DFT results

We ran r2SCAN-D4//ωB97X-D3(BJ) on the gas-phase ion-pair formation e⁻ + SnMeF2 → SnF2⁻ + CH3⁺ + e⁻ (remark: not checked against measurements) and found that its thermochemical threshold energy at 0 K is 9.74 eV. We ran r2SCAN-D4//ωB97X-D3(BJ) on the gas-phase dissociative electron attachment e⁻ + SiCpCl → SiCl + Cp⁻ (remark: not checked against measurements) and found that its thermochemical threshold energy at 0 K is 1.38 eV. When the gas-phase dissociative electron attachment e⁻ + GaClBr → GaBr⁻ + Cl is calculated with r2SCAN-D4//ωB97X-D3(BJ) (remark: not checked against measurements), the thermochemical threshold energy at 0 K is 1.86 eV. When the gas-phase dissociative electron attachment e⁻ + C2F5CH=CH2 → CH2CHCF2⁻ + CF3 (parent molecule: 3,3,4,4,4-pentafluoro-1-butene) is calculated with PBE0-D3(BJ)//ωB97X-D3(BJ) (remark: not checked against measurements), the thermochemical threshold energy at 0 K is 2.78 eV. When the gas-phase dissociative electron attachment e⁻ + WCl5(OEt) → WCl4(OEt)⁻ + Cl is calculated with B2GP-PLYP-D3(BJ)//ωB97X-D3(BJ) (remark: not checked against measurements), the thermochemical threshold energy at 0 K is -0.15 eV. When the gas-phase ion-pair formation e⁻ + Rh(acac)(C2H4) → Rh(acac)⁻ + C2H4⁺ + e⁻ (acac: acetylacetonato) is calculated with B2GP-PLYP-D3(BJ)//ωB97X-D3(BJ) (remark: not checked against measurements; a ground state's spin is unsure), the thermochemical threshold energy at 0 K is 11.85 eV. We ran PBE0-D3(BJ)//ωB97X-D3(BJ) on the gas-phase dissociative electron attachment e⁻ + Nb(O)Me2 → NbMe2⁻ + O (remark: not checked against measurements; a ground state's spin is unsure) and found that its thermochemical threshold energy at 0 K is 6.88 eV. When the gas-phase dissociative electron attachment e⁻ + SiHFCl → SiFCl + H⁻ is calculated with B2GP-PLYP-D3(BJ)//ωB97X-D3(BJ) (remark: not checked against measurements), the thermochemical threshold energy at 0 K is 1.37 eV. When the gas-phase dissociative ionization e⁻ + Ni(dmamp) → Ni⁺ + dmamp + 2 e⁻ (dmamp: 1-dimethylamino-2-methyl-2-propoxo) is calculated with r2SCAN-D4//ωB97X-D3(BJ) (remark: not checked against measurements; the double hybrid and the other functionals disagree), the thermochemical threshold energy at 0 K is 11.82 eV. When the gas-phase electron-impact dissociative ionization e + CrOBr3 → CrOBr2⁺ + Br + 2e is calculated with r2SCAN-D4//ωB97X-D3(BJ) (remark: not checked against measurements), the thermochemical threshold energy at 0 K is 11.84 eV. When the gas-phase ion-pair formation e⁻ + WF5(OSiMe3) → WF4(OSiMe3)⁺ + F⁻ + e⁻ is calculated with B2GP-PLYP-D3(BJ)//ωB97X-D3(BJ) (remark: not checked against measurements), the thermochemical threshold energy at 0 K is 8.93 eV. We ran PBE0-D3(BJ)//ωB97X-D3(BJ) on dissociative electron capture by gaseous CF3CHO to form the CF3⁻ anion and neutral HCO (parent molecule: trifluoroacetaldehyde) (remark: not checked against measurements) and found that its thermochemical threshold energy at 0 K is 1.88 eV. We ran CCSD(T)//ωB97X-D3(BJ) on the EI fragmentation SnO(OH) + e⁻ → [OH]⁺ + SnO + 2e⁻ (gas phase) (remark: not checked against measurements) and found that its thermochemical threshold energy at 0 K is 14.66 eV. When the gas-phase ion-pair formation e⁻ + MoF(OH) → Mo(OH)⁺ + F⁻ + e⁻ is calculated with PBE0-D3(BJ)//ωB97X-D3(BJ) (remark: not checked against measurements), the thermochemical threshold energy at 0 K is 9.62 eV. We ran r2SCAN-D4//ωB97X-D3(BJ) on the gas-phase ion-pair formation e⁻ + Rh(SiH3)(CO)3 → Rh(SiH3)(CO)2⁻ + CO⁺ + e⁻ (remark: not checked against measurements) and found that its thermochemical threshold energy at 0 K is 13.55 eV. We ran PBE0-D3(BJ)//ωB97X-D3(BJ) on the gas-phase dissociative ionization e⁻ + SnMeF → SnF + CH3⁺ + 2 e⁻ (remark: not checked against measurements) and found that its thermochemical threshold energy at 0 K is 12.36 eV.